Computed values

According to r²SCAN, an O atom (bonded to 1 In, 1 Ga and 2 Zn; 3.34 Å from the defect) at an O vacancy holding two H (charge 0; as two H on metals; the missing O was bonded to 1 In and 3 Zn; nearest metals Zn at 1.9 Å, Zn at 2.1 Å, Zn at 2.3 Å, In at 2.6 Å and Zn at 3.1 Å) in amorphous In-Ga-Zn-O (In:Ga:Zn = 1:1:4) (remark: not checked against measurements; a learned potential made the glass; with the core hole its sign may differ) has an initial-state O 1s core-level shift (CLS) from the mean O binding energy in the defect-free film of 0.88 eV and an initial-state ΔBE(O 1s) vs. the same atom without the defect of 0.18 eV.
According to r2SCAN+rVV10 with HSE06 band edges, interstitial Mo in zinc-blende InSb (space group F-43m) (remark: an unsure finite-size correction; a lower state may be missing; spin-orbit coupling matters here, and is left out; less sure for a partly filled d or f shell; a charge may not be stable; this method missed its lab check) has a transition level ε(2+/+) measured from the VBM of 0.07 eV and a transition level ε(2+/+) measured down from the CBM of 0.29 eV.
At the r2SCAN+rVV10 level, wurtzite GaN with Li on 4.17% of the cation sites and P on 4.17% of the cation sites (stress-free, one quasi-random Ga44Li2P2N48 cell) (remark: not checked against measurements) shows a kt² of 1.6 %.
According to scalar-relativistic MP2, an isolated pair of neutral He and Co atoms (lowest electronic state found, relative to the separate atoms) (remark: not checked against measurements) has a pair interaction energy at an interatomic distance of 1.2 Å of 3.231 eV, a pair interaction energy at an interatomic distance of 1.3 Å of 2.097 eV, a pair interaction energy at an interatomic distance of 1.4 Å of 1.352 eV, a pair interaction energy at an interatomic distance of 1.5 Å of 0.927 eV, a pair interaction energy at an interatomic distance of 1.6 Å of 0.683 eV and a pair interaction energy at an interatomic distance of 2 Å of 0.312 eV.
According to r2SCAN+rVV10, wurtzite AlN co-doped with Zn (8.33% of cation sites) and Ti (8.33% of cation sites) ((0001) film, -3% biaxial strain, one Al40Zn4Ti4N48 SQS, single-domain) (remark: not checked against measurements) has an elastic stiffness coefficient c11 (Voigt notation) of 422 GPa, an elastic stiffness coefficient c12 (Voigt notation) of 185 GPa, an elastic stiffness coefficient c13 (Voigt notation) of 124 GPa, an elastic stiffness coefficient c33 (Voigt notation) of 417 GPa and an elastic stiffness coefficient c44 (Voigt notation) of 95 GPa.
According to r2SCAN+rVV10, a free-standing (001) slab of polar orthorhombic (Pca21) HfO2 with 6 cation layers (P along [001], double-sided H2O adsorption (4 per face) with 1 H⁺ removed at P+ and re-adsorbed at P−, all per 26 Å² cell) (remark: not checked against measurements) has an avg. O bond length (O CN = 2, positive polar face) of 2.01 Å, a ⟨q_Bader⟩ of O_2c at the positive polar surface of -1.29 e, an average bond length of OH coordinated to 2 cations on the positively polarized surface of 2.17 Å, a mean Bader charge on OH bonded to 2 cations at the positive polar face of -0.68 e and a mean Bader charge of H2O bound to no cations (at the polarization's positive face) of 0.00 e.
At the optB88-vdW//rev-vdW-DF2 level, CH2NCCH on Ru(10-11) (remark: the same calculation in rev-vdW-DF2 missed its lab check) shows an E_ad (negative = bound) of -4.37 eV and a ΔE_f (vs. CH4(g), NH3(g), H2(g)) of 2.75 eV.
At the r2SCAN with a full core hole level, an O atom (neighbours Ga at 1.89 Å (which has 5 O), In at 2.11 Å (6 O), In at 2.15 Å (6 O)) in amorphous In-Ga oxide (In:Ga = 3:1) (defect-free, quenched sample 1, 1 eV broadening, energy scale calibrated to ZnO's measured peak) (remark: such values missed their lab check; a learned potential made the glass) shows an O K-edge absorption threshold (taken at a cross-section of 0.25 Mb) of 531.66 eV, a centroid energy of the O K-edge absorption spectrum between 528 and 548 eV of 538.44 eV, an energy of the 1st of 2 peaks in the oxygen K-edge X-ray absorption spectrum of 534.1 eV and an O K-edge NEXAFS peak energy (2nd peak out of 2) of 537.8 eV.
According to HSE06, O_i in a TiN(001)/a-HfO2/TiN(001) stack with 5.2 extra O atoms/nm² (4.3 Å from the outer electrode plane, interface 1, amorphous HfO2 region, 8.6×10¹³ per cm²) (remark: one site in one model) has a defect-induced gain in Bader electrons of the electrode of -0.68, a minimum bond length at the O atom (O–Hf bond) of 1.87 Å and a Bader charge of the O atom of -1.25 e.
According to LAK on r2SCAN geometries, an O atom (neighbours Ga at 1.80 Å (which has 4 O), In at 2.06 Å (4 O), Zn at 2.06 Å (5 O); 3.22 Å from the defect) at an O vacancy (charge 0; the missing O was bonded to 3 In and 1 Ga; nearest metals Ga at 1.6 Å, In at 1.8 Å, In at 2.4 Å, In at 2.7 Å and In at 3.4 Å) in amorphous In-Ga-Zn-O (In:Ga:Zn = 3:1:1) (remark: such values missed their lab check; a learned potential made the glass) has a C_Q (e²qQ/h) of ¹⁷O of 4.62 MHz and an asymmetry η_Q of the quadrupole coupling tensor of 0.64.
According to harmonic transition-state theory on optB88-vdW//rev-vdW-DF2, the reaction Mo(CH3)Cl3* → MoCl3* + CH3* on Mo(110) (remark: the same calculation in rev-vdW-DF2 missed its lab check on barriers; further bonds break past the saddle) has a log10 of the reverse rate constant in s⁻¹ at 300 °C, per site at unit coverages of 13.1.
According to r²SCAN, substitutional Te in Si (total magnetization (μB): 0 for q = +2, 1 for q = +1) (remark: such barriers missed their lab check, and real ones can be far lower) has a Marcus barrier for electron capture in charge state +2 of 1.30 eV, an E_b,p (classical, CC diagram, q = +1 before capture) of 1.06 eV and a Marcus barrier height for hole trapping at the defect with charge +1 of 1.39 eV.